Computed values

(0001) surface of β-Si₃N₄ terminated by F (6.0 nm⁻²) and NH (6.0 nm⁻²), etch step (*N)2(*NH)SiF + COF2(g) → (*N)2SiF2 + *NH(COF) (COF2 breaking the Si-N back bond (to *NH)), cell area 1.50 nm²
functional: r²SCAN+rVV10
equilibrium length of the product's new Si-F bond: 1.62 Å
equilibrium length of the product's new N-C bond: 1.36 Å